Q: What does r²SCAN give for CaIrGa₃ [I4mm]?
A: The elastic modulus c11 is 111 GPa, the elastic modulus c12 is 45.1 GPa, the elastic modulus c13 is 76.8 GPa, the elastic modulus c33 is 145 GPa, the elastic modulus c44 is 27.9 GPa and the elastic modulus c66 is 22.3 GPa.

Q: What does r²SCAN give for Nb₄VGa₃ [I4/mcm]?
A: The shortest Ga–Ga bond length is 2.50 Å, the shortest V–V bond length is 2.50 Å, the closest V–Ga contact distance is 2.60 Å and the closest Nb–Ga contact distance is 2.71 Å.

Task: estimate the r²SCAN+rVV10 result for TlAgNpCl6 [P-31c].
Answer: V/N 31.0 Å³/atom

Task: estimate the r²SCAN+SOC result for CsAlF4 [P-62m].
Answer: spin splitting of the valence band 0.00 meV and conduction-band spin splitting Δ_c 0.00 meV

Task: estimate the r²SCAN result for Co₃Be₂Si [P-3m1].
Answer: plasma energy ħω_p 5.30 eV, √⟨v_F²⟩ 6.36 ×10⁵ m/s, figure of merit ρ_0λ 11.5 ×10⁻¹⁶ Ω m², lowest free-carrier plasma energy 5.15 eV, plasma frequency along the direction where it is highest 5.38 eV and electrical resistivity times electron mean free path (ρ·λ) for transport along the best axis 11.3 ×10⁻¹⁶ Ω m²

Task: estimate the r²SCAN result for NaSO₂ [P2/c] (remark: elastically unstable).
Answer: density 2.44 g/cm^3
Measurements on NaSO2 (P2/c) find a density of 2.37 g/cm³.

Task: estimate the r²SCAN+U result for Li₂AgNiF₆ [P1].
Answer: magnetization 0.10 T

Task: estimate the r²SCAN+U result for MgV2O4 [I41/a].
Answer: band gap pressure coefficient -7.4 meV/GPa, theoretical ∂E_g/∂(ln V) 1.31 eV, theoretical a_V (lowest direct gap) 1.74 eV, logarithmic volume derivative of the magnetic moment 0.25 and K 177 GPa

Task: estimate the r²SCAN result for Zn₂In₃Ga₇ [P2/m].
Answer: Ga 4s PDOS per atom integrated over occupied states 1.2, occupied Ga 4s band center relative to the Fermi level -5.94 eV, Ga 4p PDOS per atom integrated over occupied states 2.1 and occupied Ga 4p band center relative to the Fermi level -3.69 eV

Q: What does r²SCAN shifted to the HSE06 gap+SOC give for Rb₂BePo₂ [Ibam]?
A: The refractive index for 589 nm light polarised parallel to the a-axis is 2.59, the n_b(589 nm) is 2.65 and the refractive index along the c axis at 589 nm is 2.76.

Task: estimate the r²SCAN result for InB₃O₆ [C2].
Answer: elastic modulus c44 6.8 GPa, elastic modulus c55 12.9 GPa, elastic modulus c66 74.5 GPa, elastic modulus c15 -13.4 GPa, elastic modulus c25 -13.5 GPa and elastic modulus c35 -25.1 GPa

Task: estimate the r²SCAN result for ScHf₂Ir₃ [P4/mmm].
Answer: mean atoms-in-molecules (AIM) charge on Sc 1.63 e, mean atoms-in-molecules (AIM) charge on Hf 1.76 e and mean atoms-in-molecules (AIM) charge on Ir -1.72 e